{"compound": "TeMoO6", "space_group": "P4/mmm", "system": "P = 20 GPa", "method": "r2SCAN", "theoretical energy gap [eV]": 1.61}
{"compound": "CuAu-ordered Ga2PAs", "space_group": "P-4m2", "method": "r2SCAN+D3(BJ)", "theoretical energy gap [eV]": 1.53, "experiment": "GaP0.5As0.5 (alloy, F-43m): band gap = 2.05 eV"}